First-principles data

| Compound | Symmetry | System | Functional | Result |
|---|---|---|---|---|
| Al4W5ReN12 | Amm2 | rich: N | r2SCAN | surface formation energy of the most favourable termination of the easiest face at the N-rich extreme 1.37 J/m2; Φ (lowest-energy face, lowest-energy termination, N-rich limit) 4.77 eV |
| Al₈Mo₁₁ReN₂₄ | C2, monoclinic | - | r2SCAN | surface formation energy of the most favourable termination of the easiest face at the N-rich extreme 1.46 J/m2; Φ (lowest-energy face, lowest-energy termination, N-rich limit) 4.78 eV |
| Zr₆B₄AsN₃ | P6̄m2, hexagonal | rich: N | r2SCAN | surface formation energy of the most favourable termination of the easiest face at the N-rich extreme 1.65 J/m2; Φ (lowest-energy face, lowest-energy termination, N-rich limit) 5.15 eV |
| Ta₃W₁₂MoN₂₄ | P6₃/mcm, hexagonal | - | r2SCAN | surface formation energy of the most favourable termination of the easiest face at the N-rich extreme 1.79 J/m2; Φ (lowest-energy face, lowest-energy termination, N-rich limit) 7.65 eV |
| Re₇CN₂ | P6₃/mmc, hexagonal | rich: N | r2SCAN | surface formation energy of the most favourable termination of the easiest face at the N-rich extreme 1.42 J/m2; Φ (lowest-energy face, lowest-energy termination, N-rich limit) 5.78 eV |
| ScZr₃N | Pm3̄m, cubic | - | r2SCAN | surface formation energy of the most favourable termination of the easiest face at the N-rich extreme 1.45 J/m2; Φ (lowest-energy face, lowest-energy termination, N-rich limit) 3.27 eV |
| Re5RuN2 | Pmc21 | - | r2SCAN | surface formation energy of the most favourable termination of the easiest face at the N-rich extreme 1.02 J/m2; Φ (lowest-energy face, lowest-energy termination, N-rich limit) 6.39 eV |
| WRe2N3 | P4/mmm | rich: N | r2SCAN | surface formation energy of the most favourable termination of the easiest face at the N-rich extreme 1.33 J/m2; Φ (lowest-energy face, lowest-energy termination, N-rich limit) 4.57 eV |
| Au₂Ta₁₂N₁₁ | P6₃/mmc, hexagonal | - | r2SCAN | surface formation energy of the most favourable termination of the easiest face at the N-rich extreme 0.74 J/m2; Φ (lowest-energy face, lowest-energy termination, N-rich limit) 4.71 eV |
| Re₅CN | P3̄m1, trigonal | rich: N | r2SCAN | surface formation energy of the most favourable termination of the easiest face at the N-rich extreme 1.52 J/m2; Φ (lowest-energy face, lowest-energy termination, N-rich limit) 5.81 eV |
| Ti₂TaRe₅N₁₂ | Amm2, orthorhombic | rich: N | r2SCAN | surface formation energy of the most favourable termination of the easiest face at the N-rich extreme 1.65 J/m2 |
| Al₂Mo₃N₆ | P6₃/mcm, hexagonal | rich: N | r2SCAN | surface formation energy of the most favourable termination of the easiest face at the N-rich extreme 2.52 J/m2 |